Calculated properties

[r²SCAN] near-interfacial V_O center in the SiO2 (amorphous)/β-Ga2O3(010) stack, site with 3 Ga nearest neighbours, 0.9 Å into β-Ga2O3 from interface 1 (remark: one site in one model; shallow levels aren't counted): equilibrium charge state for EF at EV of β-Ga2O3 = 2 e, most stable charge state q with Fermi level at the conduction-band minimum of β-Ga2O3 = 0.00 e
[r²SCAN] diamond-cubic Ge (Fd-3m), Si on Ge's site next to interstitial Li, at the measured lattice, charge +1, C2v symmetry, local vibrational mode: the 5th highest of 6, shared by the defect's Si and Li: greater of the fractional contributions to the mode kinetic energy from the 2 Ge neighbours 2.53 Å away from the Li of the defect = 0.03, mode KE fraction on one Ge at 2.53 Å from defect Li (lower of 2 values) = 0.03, angle of the mode eigenvector to a ⟨100⟩ axis at the defect's lithium atom = 2 deg
[RPBE] 2-atom palladium cluster on the (111) surface of rhodium, most stable configuration found, no reaction with the surface (remark: the same calculation in r2SCAN+rVV10 missed its lab check): energy gain per atom on clustering of isolated adatoms (positive if clustering is favourable) = 0.10 eV, E_detach (one atom to an isolated adatom) = 0.20 eV, mean adsorption energy per atom relative to free atoms (positive = exothermic) = 2.79 eV
[r²SCAN] non-crystalline In–Ga–Zn oxide with [In]:[Ga]:[Zn] = 4:1:1, O atom (bonded to 4 In; 2.92 Å from the defect) at an O vacancy with one H 2.6 Å away (charge -1; as H on metal; the missing O was bonded to 3 In and 1 Zn; the metals nearest to the vacant site are Ga at 1.7 Å, In at 1.7 Å, In at 2.5 Å, In at 2.9 Å and Zn at 3.2 Å) (remark: such values missed their lab check; a learned potential made the glass; metals trap two of the electrons, and in HSE06 such forms are almost never as stable as charge +1): ¹⁷O QCC (C_Q) = 1.84 MHz, electric field gradient asymmetry parameter = 0.46
[RPBE//rev-vdW-DF2] bond scission in Si2H6* yielding SiH3SiH2* + H* on Si-terminated TiSi(210) (axes chosen so that b < c < a) (remark: the barrier may be far too high, as the path may not begin at the reactant's lowest pose; no saddle, as the path falls straight to the products): Ea,app along the proposed path (gas-phase reactant as reference) = -0.44 eV
[HSE06 on r2SCAN geometries] BAs (F-43m) with C on 6.25% of the As sites (2.3×10²¹ cm⁻³), periodic array of neutral dopants, at the undoped r2SCAN lattice, no spin-orbit coupling (remark: not checked against measurements): band velocity at the Fermi surface normalized to the undoped band's (corrected for the dopant array's band folding) = 1, unfolded-band spectral weight at kF = 95 %, C character of the band at the Fermi surface = 2.7 %, host band weight on the substitution site before doping (at the Fermi surface) = 3.5 %
[rev-vdW-DF2] uncovered (110) surface of TiO2 with the rutile structure, ordered monolayer of the carboxylic acid C13H23F3O2 (R-COOH → RCOO* + H*, R = 12,12,12-trifluorododecyl, H* on a surface anion), coverage 2.61 molecules nm⁻², 1 per surface cell (remark: this kind of calculation missed its lab check; sensitive to the slab's thickness; such tilts were far too large): chain tilt angle from the surface normal = 63 deg
[r²SCAN] zinc-blende CdTe (F-43m), Ge on Cd's site, net spin 0 μB at charge +2 and 1 μB at charge +1 (remark: from an extrapolated curve; such barriers missed their lab check, and real ones can be far lower): Eb,n (classical, CC diagram, q = +2 before capture) = 0.29 eV
[r2SCAN ΔSCF] amorphous oxide of Ga and Zn in the atomic ratio 5:1, O atom (neighbours Ga at 1.80 Å (which has 4 O), Ga at 1.80 Å (4 O); 2.58 Å from the defect) at an O vacancy with one H 2.9 Å away (charge -1; as H on metal; the missing O was bonded to 3 Ga; the metals nearest to the vacant site are Ga at 1.5 Å, Ga at 1.6 Å, Ga at 2.1 Å, Ga at 3.1 Å and Ga at 3.5 Å) (remark: not checked against measurements; a learned potential made the glass; metals trap two of the electrons; without the cell's charged background, about 0.2 eV higher per unit of positive charge): O 1s binding energy relative to the average for oxygen in the defect-free film = -0.73 eV
[HSE] c-In2O3, zinc–zirconium complex (Zn(In)–Zr(In)), charge +1, spin 1/2, on the In site with 6 O at a mean 2.19 Å and the In site with 6 O at a mean 2.19 Å, about C1 symmetry, nucleus: Zr with 6 O at 2.06 to 2.19 Å, part of the defect, 6.17 Å from the atom with the most spin (remark: the isotropic part is numerically unsure by about 3 MHz; the isotropic part lacks core polarization): ⁹¹Zr principal hyperfine coupling constant of smallest magnitude = -0.03 MHz, intermediate-magnitude principal value of the ⁹¹Zr hyperfine tensor = 0.15 MHz, ⁹¹Zr principal hyperfine coupling constant of largest magnitude = 0.18 MHz
[harmonic transition-state theory on rev-vdW-DF2] reaction Al(C2H5)2(Cp)* → Al(C2H5)(Cp)* + C2H5* on Al-terminated θ-CuAl2(001) (remark: this method missed its lab check on barriers; an adsorbate's ring lies on the surface, and has nearly left its metal): log10(k1/s⁻¹), forward step, T = 200 °C = 10.2, log10(k1/s⁻¹), forward step, T = 300 °C = 10.7, log10(k1/s⁻¹), forward step, T = 400 °C = 11.1
[PW6B95-D3(BJ)//ωB97X-D3(BJ)] the reactant complex of the gas-phase abstraction Ru(CH2CHCH2)2(cod) + OH → Ru(cyclo[CH2CH2CHCHCH2CHCHCH])(CH2CHCH2)2 + H2O, doublet; cod: 1,5-cyclooctadiene (remark: not checked against measurements): 298 K enthalpy referenced to the isolated reactants = -4.0 kJ/mol
[r2SCAN on HSE06 geometries] corundum (Al2O3), carbon–lanthanum complex (C(Al)–La(Al)), charge 0, spin 1/2, about C1 symmetry, nucleus: O with 1 C at 1.34 Å, 2 Al at 1.90 to 2.10 Å and 1 La at 2.19 Å, 1.34 Å from the atom with the most spin (remark: in a test radical the isotropic part was over 25% off the all-electron value): ¹⁷O A_iso = -42.6 MHz, uniaxial hyperfine constant b of the oxygen-17 nucleus (A∥ = a + 2b) = -13.5 MHz
[RPBE//rev-vdW-DF2] reaction [Al(CH3)2Cl]2(g) + 1/3 [CuI]3(g) → Cu(s) + Al(CH3)2I(g) + Al(CH3)Cl2(g) + CH3(g) (remark: this method missed its lab check, putting depositions too far uphill): ΔE_rxn (electronic) = 2.09 eV, thermodynamic driving force as ΔG of reaction at 200 °C, each gas at 1 bar = 0.66 eV, thermodynamic driving force as ΔG of reaction at 300 °C, each gas at 1 bar = 0.39 eV, thermodynamic driving force as ΔG of reaction at 400 °C, each gas at 1 bar = 0.12 eV
[RPBE//rev-vdW-DF2] the reaction SiCl2* → SiCl* + Cl* on Ni/Si-terminated NiSi(111) precovered with 3.5 Cl per nm², 1.16 nm² cell (remark: the saddle has no imaginary mode on a rigid slab; the surface itself rearranges): energy barrier for the surface reaction from the adsorbed initial state = 0.32 eV, Ea,rev (from separately adsorbed products) = 0.90 eV, difference in gas-referenced transition-state energy between the covered and clean surfaces (covered − clean) = 0.66 eV
[HISS] interstitial H near the interface of amorphous HfO2 on monolayer WS2, 0.4 Å into the monolayer WS2 from interface 2, bonded to 1 O at charge +1, bonded to 1 Hf at charge -1 (remark: one site in one model; the same calculation in HSE06 missed its lab check): effective correlation energy U (negative for negative-U behavior), charge state 0 = -3.04 eV